Calculated properties

Task: estimate the DFT (PBEsol) result for Ta₃SnO₆ [P6₃/mcm].
Answer: ρ_calc 9.012 g/cc, nearest-neighbor distance averaged over all atoms 2.139 Å, unit-cell parameter a 5.061 Å, cell length c 12.58 Å and average distance from the O site to its 3 nearest neighbors 2.102 Å

Q: What does DFT (PBEsol) give for Pb₂SnTiO₆ [R3m]?
A: The ρ_calc is 8.662 g/cc, the nearest-neighbor distance averaged over all atoms is 2.073 Å and the unit-cell parameter a is 5.669 Å.

Q: What does DFT (r2SCAN) give for ordered Ga₀.₅Al₁.₅S₃ [Cm]?
A: The ρ_calc is 3.022 g/cc, the nearest-neighbor distance averaged over all atoms is 2.284 Å, the unit-cell parameter a is 15.35 Å, the b-axis length is 3.609 Å, the cell length c is 6.980 Å and the lattice angle β of the conventional cell is 102.9 degrees.

Q: What does DFT (PBEsol) give for Na₆VWO₈ [P2]?
A: The ρ_calc is 4.484 g/cc, the nearest-neighbor distance averaged over all atoms is 2.031 Å, the unit-cell parameter a is 5.347 Å, the b-axis length is 6.444 Å, the cell length c is 5.715 Å and the lattice angle β of the conventional cell is 109.7 degrees.